rev-vdW-DF2 run on Ni5 supported on trimethylsilylated α-cristobalite SiO2(101) with OSiMe3 and OH surface densities of 2.4 and 2.4 nm⁻², respectively, minimum-energy configuration found, non-reacted with the surface (remark: the same calculation in r2SCAN+rVV10 missed its lab check; may include a change of the surface itself; an atom lies within the surface; includes the cost of raising sunken adatoms to the surface; rests on an intact structure that is metastable against reacting with the surface) finished: E_b/n relative to isolated adatoms (positive = attractive) = 0.95 eV, single-atom removal energy, referenced to an isolated adatom on the surface = 1.33 eV
RPBE//r²SCAN+rVV10 run on clean Si(001)-(2×1) surface, reaction Ge2H6(g) → Ge2H5* + H* (dissociative adsorption) at facing atoms of two dimer rows (bare Si and bare Si), 2.36 nm² supercell (remark: not checked against measurements) finished: binding energy of the reactant to the surface (negative if bound) = 0.15 eV
optB86b-vdW on r²SCAN geometries run on CMo (P-6m2, hexagonal), Ga diffusion by exchange with a vacancy, Mo-site substitutional–vacancy pair, vacancy also on the Mo site (remark: the same calculation in r2SCAN missed its lab check) finished: extrinsic diffusion activation energy (fixed vacancy concentration) = 2.32 eV
DFT-r2SCAN run on interstitial-type O defect near the interface of a monoclinic HfO2(001) layer on non-crystalline SiO2, inside the monoclinic HfO2 layer, 0.1 Å away from interface 1, 1-fold coordinated by O at charge +2 and 2-fold by Si at charge -2 (remark: one site in one model; shallow levels aren't counted; includes a wider rearrangement of the stack; the defect moves or rebonds away from this site; its depth differs with its charge) finished: stable charge state with the Fermi level at the VBM of monoclinic HfO2 = 2 e, thermodynamically stable charge q with E_F at E_C of monoclinic HfO2 = -2 e
DFT-r2SCAN run on amorphous indium gallium zinc oxide with an atomic ratio of In:Ga:Zn = 1:2:1, O atom (bonded to 3 In and 1 Zn; 3.49 Å from the defect) at interstitial H (charge +1; as a hydroxyl; nearest metals In at 2.6 Å, Zn at 2.7 Å, In at 2.8 Å, Zn at 2.9 Å and In at 3.0 Å) (remark: not checked against measurements; a learned potential made the glass; without the cell's charged background, about 0.2 eV higher per unit of positive charge; with the core hole its sign may differ) finished: initial-state chemical shift of the O 1s binding energy from its mean in the defect-free film = 0.01 eV, O 1s binding energy shift in the initial-state approximation, relative to the same atom without the defect = 0.14 eV
DFT-r2SCAN run on amorphous indium gallium zinc oxide with an atomic ratio of In:Ga:Zn = 2:3:1, Ga atom (neighbours O at 1.80, 1.88 and 1.92 Å; H at 1.63 Å; nearest metal In at 2.97 Å; 1.63 Å from the defect) at interstitial H (charge -1; as H on metal; nearest metals Ga at 1.6 Å, In at 2.0 Å, Zn at 3.0 Å, Ga at 3.1 Å and In at 3.5 Å) (remark: not checked against measurements; a learned potential made the glass; usually not the lowest form at this charge; includes a lasting rearrangement of the glass; without the cell's charged background, about 0.2 eV higher per unit of positive charge; with the core hole its sign may differ) finished: initial-state chemical shift of the Ga 1s binding energy from its mean in the defect-free film = -0.25 eV, Ga 1s binding energy shift in the initial-state approximation, relative to the same atom without the defect = 0.26 eV
DFT-r2SCAN run on cubic SZn, migration of the Ni interstitial, path: the lowest for long-range travel, charge 0 (remark: not checked against measurements) finished: activation energy for migration = 0.70 eV, migration volume (positive if pressure raises the barrier) = 0.4 Å3, minimum ∂E_m/∂ε_biax over orientations, (001) plane, tensile strain positive = -2 meV/%, strain derivative of the migration barrier for biaxial strain in the (001) plane (tensile positive), maximum over orientations = -1 meV/%, minimum strain derivative of the migration barrier over orientations, uniaxial stress along [110] (tensile strain positive) = -21 meV/%, maximum strain derivative of the migration barrier over orientations, uniaxial stress along [110] (tensile strain positive) = 20 meV/%
r²SCAN+rVV10//rev-vdW-DF2 run on the reaction BH3* → BH2* + H* on Ru(0001) precovered with 3.1 Me-amd per nm², 1.59 nm² cell, Me-amd: N,N'-dimethylacetamidinate (remark: the same calculation in rev-vdW-DF2 missed its lab check on clean surfaces' barriers) finished: forward barrier E_a,fwd, referenced to the adsorbed reactant = 0.18 eV, reverse activation energy relative to the separately adsorbed products = 0.20 eV
DFT-r2SCAN run on a-In-Ga-O (cation ratio In:Ga = 3:1), In atom (bonded to 4 O; to 6 O without the defect; 2.78 Å from the defect) at an O vacancy (charge 0; the missing O was bonded to 4 In; nearest metals In at 1.7 Å, In at 2.2 Å, In at 2.4 Å, In at 2.8 Å and In at 3.3 Å) (remark: not checked against measurements; a learned potential made the glass; it may ionize in a larger cell; with the core hole its sign may differ) finished: initial-state chemical shift of the In 1s binding energy from its mean in the defect-free film = 0.50 eV, In 1s binding energy shift in the initial-state approximation, relative to the same atom without the defect = 0.10 eV
RPBE//r²SCAN+rVV10 run on NiSi(010) (Pnma, b < a and b < c) with 7.1 S atoms per nm² adsorbed on the clean surface, removal of one surface atom as SiS(g), 1.13 nm² surface cell (remark: not checked against measurements; a rebuilt layer, which a real surface needn't reach; an upper bound; the starting surface has a lower form) finished: E_removal (easiest site found, any ligands from the surface) = 2.70 eV
r²SCAN-D4/SMD//B3LYP-D4 run on reaction in which HF2⁻, accompanied by NH4⁺, splits the Si–N bond of the silicon nitride model fragment Si(NH2)F2-N(SiH3)2 in an aqueous medium, 3 additional explicit water molecules, 1 M preassociated etchant, associative pathway (remark: this method missed its lab check) finished: free energy of the pre-reaction complex with respect to the isolated reactants at 25 °C = 28.0 kJ/mol, relative Gibbs energy of intermediate 1 (adduct, 25 °C, separated reactants = 0) = -6.3 kJ/mol, free energy of the hydrogen-transfer transition state TS2 with respect to the isolated reactants at 25 °C = -12.1 kJ/mol, relative free energy at 25 °C of the adduct formed as the second intermediate, with the sum of the isolated reactants set to zero = -32.9 kJ/mol, Gibbs free energy of TS3 (Si-F bond formation) relative to the separated reactants at 25 °C = -21.3 kJ/mol, relative free energy ΔG of the adduct INT3 at 25 °C with the separated reactants as reference = -77.4 kJ/mol
transition-state theory with Eckart tunneling on ωB97M-V//ωB97X-D3(BJ) run on gas-phase reaction Hf(CH3)2Cp2 + SiH3OSiOSiH3 → Hf(Si(CH3)(OSiH3)2)(CH3)Cp2, second reactant: a molecular model of a twofold Si, which is a silylene; surface modeled: silica (remark: not checked against measurements; overstated, as the saddle lies below the reactants) finished: log10 of the ratio of reaction rate to collision rate at 100 °C in the high-pressure limit = -4.9, log10 of the ratio of reaction rate to collision rate at 200 °C in the high-pressure limit = -5.4, log10 of the ratio of reaction rate to collision rate at 300 °C in the high-pressure limit = -5.7, log10 of the ratio of reaction rate to collision rate at 400 °C in the high-pressure limit = -5.9
r²SCAN+rVV10 run on TiO2(001) (anatase, hydroxylated, terminal OH at 4.7 nm⁻²), C atom (bonded to 3 H and C) of intact adsorbed EtCOOH, surface coverage 0.78 nm⁻² (remark: the real surface's full reconstruction is left out) finished: d_C-H = 1.09 Å, length of the C–C bond = 1.52 Å, height above the topmost non-hydrogen atom of the adsorbate-free surface = 1.8 Å
PBEsol ΔSCF on r²SCAN+rVV10 geometries run on bare CoSi2(111), ending in a Si-Co-Si trilayer, C atom (bonded to 3 H and N; C-N 1.44 Å) of intact adsorbed Al(NMe2)3, coverage 0.91 per nm² (remark: its lab check passed, but had no case like this; the hole is probably overscreened in this small cell) finished: C 1s binding energy (referenced to the Fermi level, calibrated to one measured line) = 285.16 eV
DFT-r2SCAN run on w-AlN, Al-site Si complexed with an Al vacancy defect, N↑ − N↓ equivalent to 2 μB at q = 0 and 1 μB at q = -1 (remark: such energies were too low in their lab check) finished: vertical PL energy, conduction band electron captured by the defect at q = 0 = 2.86 eV, vertical absorption energy for exciting an electron from the defect at charge -1 to the conduction band = 3.90 eV, vertical luminescence energy for valence-band hole capture, initial defect charge -1 = 1.00 eV, Franck-Condon photoionization energy for hole release from charge 0 = 2.05 eV
HISS run on H interstitial near the Al2O3–Si(001) interface, 3.7 Å into the Si from interface 1, the upper (001) face of Si against Al2O3, bonded to 2 Si at charge +1, bonded to 1 Si at charge -1 (remark: one site in one model; shallow levels aren't counted; its depth differs with its charge) finished: most stable defect charge state with the Fermi energy at the top of the silicon valence band = 1 e, stable charge state at the Si CBM = -1 e
ωB97M-V//ωB97X-D3(BJ) run on gaseous CuF(hfac)⁺, triplet, cation of: fluoro(hexafluoroacetylacetonato)copper (remark: the singlet is spin-contaminated, so the true gap is probably about twice this; a ground state's spin is unsure) finished: electronic energy of the singlet state with respect to the triplet state = 0.02 eV
r²SCAN+rVV10//rev-vdW-DF2 run on step MoBr4* + SiI3* → MoBr3* + SiBrI3* on the Mo/Si-terminated (110) facet of tetragonal MoSi2 (remark: the same calculation in rev-vdW-DF2 missed its lab check; the top lies below the separated reactants or products) finished: activation energy relative to the separately adsorbed reactants = 1.15 eV
LAK on r²SCAN geometries run on amorphous indium gallium zinc oxide with an atomic ratio of In:Ga:Zn = 1:1:2, O atom (bonded to 1 In, 1 Ga and 1 Zn; 3.65 Å from the defect) at an O vacancy (charge +2; the missing O was bonded to 2 In and 1 Ga; nearest metals In at 2.3 Å, In at 2.3 Å, Ga at 3.2 Å, Ga at 3.3 Å and Ga at 3.3 Å) (remark: such values missed their lab check; a learned potential made the glass; includes a lasting rearrangement of the glass) finished: oxygen-17 quadrupolar coupling C_Q = 3.59 MHz
r²SCAN on HSE06 geometries run on HfO4Zr (Pc, monoclinic), O-site C complexed with Hf-site Sr, polar orthorhombic, layer-by-layer Hf/Zr ordering on (001), defect charge +1, total spin 1/2, O site (nearest neighbors: 2 Hf + 2 Zr, avg. 2.19 Å), defect point group ≈ C1 (remark: this charge is never the stable one) finished: total carbon spin population = 0.56 electrons, total hafnium spin population = 0.06 electrons, total oxygen spin population = 0.27 electrons, total strontium spin population = 0.00 electrons, total zirconium spin population = 0.11 electrons
HSE06 on r²SCAN geometries run on a-In-Ga-O (cation ratio In:Ga = 1:1), O atom (bonded to 3 In and 1 Ga; to 2 In and 1 Ga without the defect; 2.97 Å from the defect) at interstitial H (charge -1; as a hydroxyl; nearest metals Ga at 2.6 Å, In at 2.7 Å, In at 2.9 Å, In at 2.9 Å and Ga at 2.9 Å) (remark: such values missed their lab check; a learned potential made the glass; metals trap two of the electrons, and in HSE06 such forms are almost never as stable as charge +1) finished: oxygen-17 quadrupolar coupling C_Q = 2.35 MHz
G0W0@ωB97X-D3(BJ)//ωB97X-D3(BJ) run on gaseous [CuF]2, name: copper monofluoride dimer (remark: not checked against measurements) finished: ionization energy of occupied level 13, counted from the highest, degenerate levels grouped = 35.5 eV
DFT-r2SCAN run on HfO2 (Pca21, orthorhombic), O-site C, O site surrounded by 4 Hf atoms averaging 2.18 Å away, m_tot(q = +2) = 0 μB, m_tot(q = +1) = 1 μB, q = +1 not in its ground-state configuration (remark: it has rearranged away from the named sites; such values missed their lab check) finished: photoluminescence linewidth at 0 K for recombination of a valence-band hole with the defect in charge state +1 = 0.49 eV
RPBE//r²SCAN+rVV10 run on H-covered 3C-SiC(001) 2×1 surface, reaction SiH4(g) + H* → SiH3* + H2(g) (exchange with a surface group; the molecule's Si atom gives one of its own H atoms to the leaving group, and takes the surface's) at a surface Si atom, 1.52 nm² surface cell (remark: not checked against measurements) finished: activation barrier relative to the adsorbed state = 2.26 eV, apparent activation energy (TS relative to the separated reactants) = 2.37 eV, backward barrier from the adsorbed products = 2.00 eV, effective energy barrier including the desorption step (largest climb from any state to any later state) = 2.37 eV